First-principles data

1. Hf3MoN3 (R3m, rhombohedral): DFT-r2SCAN lattice constant a 3.129 Å, lattice constant c 31.52 Å, density 12.56 g/cm³, mean distance to the nearest neighbour 2.209 Å, shortest distance from Hf to its first shell of neighbours 2.192 Å, longest distance from Hf to its first shell of neighbours 2.285 Å
2. LiAgIn2Se4 (I-4): HISS calculated band gap 2.26 eV
3. SrFeRuO6 (P312, trigonal): DFT-PBEsol (remark: doubtful) volume 12.8 Å³/atom
4. TaIr3O8 (R-3): vdW-DF-C09 formation energy -1.54 eV/atom